DFT results

| Compound | Space group | Case | Functional | Remark | ΔH_f [eV/atom] | experiment |
|---|---|---|---|---|---|---|
| MgTe | F-43m | - | PBE+D3(BJ) | - | -0.80 | MgTe (phase not stated): formation enthalpy -50 kcal/mol, or -1.08 eV/atom (298 K) |
| monoclinic ordered Sn₀.₁₈₇₅Si₀.₃₁₂₅Ge₀.₅ | Cm, no. 8 | Cm-ordered, unlike-pair fraction 46% | PBE | - | 0.08 | - |
| LiGaC | P63/mmc | - | PBE | - | 0.22 | - |
| BaSrW2O8 | I-4 | - | LDA | - | -3.05 | - |
| MoW2GeSi5 | Cm | - | PET-OMat-S (machine-learned potential) | - | -0.30 | - |
| hexagonal PtAu | P6̄m2, no. 187 | - | r2SCAN | - | 0.05 | - |
| monoclinic ordered PdSe₁.₅S₀.₅ | P2₁, no. 4 | - | LDA | doubtful: it includes the strain energy of another functional's geometry | -0.29 | - |
| orthorhombic ordered Ta₁.₅Nb₁.₅Ga | Pmm2, no. 25 | - | WC | doubtful: it includes the strain energy of another functional's geometry | -0.15 | - |